First-principles data

When holes in itsiite (Ba2CaSi4B2O14) is calculated with r²SCAN + SOC (remark: The holes are so heavy that they may hop rather than move in bands, which the calculation assumes), the Seebeck coefficient at 900 K and a carrier concentration of 1e+18 cm⁻³ is 868 μV/K, the Seebeck coefficient at 900 K and a carrier concentration of 1e+19 cm⁻³ is 669 μV/K, the Seebeck coefficient at 900 K and a carrier concentration of 1e+20 cm⁻³ is 471 μV/K and the Seebeck coefficient at 900 K and a carrier concentration of 1e+21 cm⁻³ is 269 μV/K.

We ran r²SCAN + SOC on holes in Dion–Jacobson CsNdTa2O7 (P4/mmm) and found that its Seebeck coefficient at 900 K and a carrier concentration of 1e+18 cm⁻³ is 810 μV/K, its Seebeck coefficient at 900 K and a carrier concentration of 1e+19 cm⁻³ is 612 μV/K, its Seebeck coefficient at 900 K and a carrier concentration of 1e+20 cm⁻³ is 414 μV/K and its Seebeck coefficient at 900 K and a carrier concentration of 1e+21 cm⁻³ is 220 μV/K.